Computed values

Cd3O8Sn2Zn (Pm), neutral tin vacancy (site 1 of 2), 28-atom host supercell, chemical potentials taken from the elemental phases by HSE (remark: doubtful: it includes the strain energy of another functional's geometry) -> E_form 11.43 eV
TeAsI (C2/m), neutral Li interstitial, 36-atom cell, from the pure elements by r²SCAN+D3(BJ) (remark: doubtful) -> E_form -1.34 eV
Mo7Ta (P4/mmm), neutral molybdenum vacancy (site 1 of 4), supercell of 32 atoms, under tantalum-rich conditions by r²SCAN -> E_form 4.04 eV
Sc5In2AlN8 (C222), neutral Al-on-In antisite, 48-atom cell, from the pure elements by r²SCAN -> E_form -2.71 eV
Ga6P5Sb (P3m1), neutral Ga vacancy (site 5 of 6), 48-atom cell, from the pure elements by WC (remark: doubtful: it includes the strain energy of another functional's geometry) -> E_form 3.20 eV
K2S3Ti (C2/c), neutral titanium vacancy, 24-atom host supercell, chemical potentials taken from the elemental phases by LAK (remark: doubtful: it includes the strain energy of another functional's geometry) -> E_form 6.51 eV
Ga4Pd4Y3 (C2/m), neutral palladium vacancy (6-fold site), 33-atom host supercell, chemical potentials taken from the elemental phases by r²SCAN -> E_form 2.09 eV
Ga6P3As2Sb (Pmm2), neutral Ga vacancy (site 1 of 6), 24-atom cell, from the pure elements by AM05 (remark: doubtful) -> E_form 3.36 eV
Cd3MgS3Te (Cm), neutral cadmium vacancy (site 5 of 6), 32-atom host supercell, chemical potentials taken from the elemental phases by HSE (remark: doubtful: it includes the strain energy of another functional's geometry) -> E_form 4.20 eV
AgAl4Ni3 (P4/mmm), neutral nickel vacancy (site 2 of 2), 32-atom host supercell, chemical potentials taken from the elemental phases by BEEF-vdW (remark: doubtful: it includes the strain energy of another functional's geometry) -> E_form 1.19 eV
Mg3Ga2GeO8 (Cm), neutral O vacancy (site 1 of 8), 28-atom cell, from the pure elements by r²SCAN+rVV10 -> E_form 4.96 eV
Se2W (P-6m2), neutral tungsten vacancy (site 3 of 3), supercell of 36 atoms, under selenium-rich conditions by r²SCAN+rVV10 -> E_form 3.26 eV
Ba4Ag3Ga (Pmm2), neutral Ba vacancy (next to 6 Ag and 1 Ga), 32-atom cell, from the pure elements by GGA-PBEsol -> E_form 1.74 eV
Fe2O9Sr3Zr (P-3m1), neutral oxygen vacancy (next to 1 Fe and 1 Zr), 45-atom host supercell, chemical potentials taken from the elemental phases by HSE (remark: doubtful: it includes the strain energy of another functional's geometry) -> E_form 0.13 eV
Hf3CuZn8 (Cm), neutral N interstitial, 36-atom cell, from the pure elements by r²SCAN+SOC (remark: doubtful: it includes the strain energy of another functional's geometry) -> E_form -0.94 eV
Pb5SnTe6 (P2/m), neutral lead vacancy (site 2 of 3), 24-atom host supercell, chemical potentials taken from the elemental phases by r²SCAN -> E_form 1.99 eV
Ga3GeSr4 (Pmm2), neutral gallium vacancy (site 2 of 3), 32-atom host supercell, chemical potentials taken from the elemental phases by r²SCAN -> E_form 1.42 eV
Ti5Ge3N (P63/mcm), neutral N vacancy, 36-atom cell, from the pure elements by MACE-MPA-0 (machine-learned potential) -> E_form 2.60 eV
SnSi4C3Ge2 (P3m1), neutral Si-on-C antisite (next to 3 Si and 1 Sn), 30-atom cell, from the pure elements by PET-OMAD-S (machine-learned potential) -> E_form -0.94 eV
O6Ta2V (P-31m), neutral hydrogen interstitial defect, 27-atom host supercell, chemical potentials taken from the elemental phases by HSE (remark: doubtful: it includes the strain energy of another functional's geometry) -> E_form 0.91 eV
RhPt2Zn (Cmmm), neutral Zn-on-Pt antisite, 32-atom cell, from the pure elements by GGA-PBEsol -> E_form -0.07 eV
Al6InN8Sc (P3m1), neutral oxygen interstitial defect, 48-atom host supercell, chemical potentials taken from the elemental phases by SevenNet-0 (machine-learned potential) -> E_form 0.30 eV
Al5Co (I4/mcm), neutral cobalt interstitial, supercell of 24 atoms, under aluminum-rich conditions by AM05 (remark: doubtful: it includes the strain energy of another functional's geometry) -> E_form 0.76 eV
CGe5Si6 (Pm), neutral carbon interstitial, 24-atom host supercell, chemical potentials taken from the elemental phases by r²SCAN+SOC (remark: doubtful: it includes the strain energy of another functional's geometry) -> E_form 0.94 eV
Ga6HfSc (P4/mmm), neutral gallium vacancy (next to 8 Ga and 4 Sc), 32-atom host supercell, chemical potentials taken from the elemental phases by HSE (remark: doubtful: it includes the strain energy of another functional's geometry) -> E_form 0.64 eV
Ba2BiFeO6 (I4/mmm), neutral hydrogen interstitial defect, 30-atom host supercell, chemical potentials taken from the elemental phases by vdW-DF2 (remark: not the ground state; doubtful: it includes the strain energy of another functional's geometry) -> E_form 0.25 eV
In3IrRhTi3 (P-6), neutral rhodium on the indium site, 24-atom host supercell, chemical potentials taken from the elemental phases by r²SCAN -> E_form -0.30 eV
Al2C2Mo3Nb (P3m1), neutral carbon vacancy (next to 6 Mo), 32-atom host supercell, chemical potentials taken from the elemental phases by WC (remark: doubtful: it includes the strain energy of another functional's geometry) -> E_form 0.45 eV
In3Ru2Sc3 (P31m), neutral ruthenium on the scandium site, 24-atom host supercell, chemical potentials taken from the elemental phases by GGA-PBEsol -> E_form 1.93 eV
Au3Cr (I4/mmm), neutral chromium on the gold site (site 2 of 3), supercell of 32 atoms, under chromium-rich conditions by r²SCAN -> E_form 0.23 eV
RuTiZn (I4mm), neutral zinc on the ruthenium site, 27-atom host supercell, chemical potentials taken from the elemental phases by GGA-PBEsol -> E_form 1.38 eV
C4Ge3Si (Pm), neutral carbon on the germanium site (1-fold site), 32-atom host supercell, chemical potentials taken from the elemental phases by r²SCAN -> E_form 0.91 eV